Simulation summary

At the DFT-r2SCAN level, TaMo2N5 in Pca21 shows a crystallographic density Dx of 8.22 g/cm³ and a cohesive energy per atom of 6.02 eV per atom.
According to r²SCAN+rVV10, chromium tritelluride in P-31m, #162 has a calculated band gap of 0.3 eV. Experiment gives CrTe3 (P21/c) a band gap of 0.9 eV (monolayer, film, approximate, MBE-grown).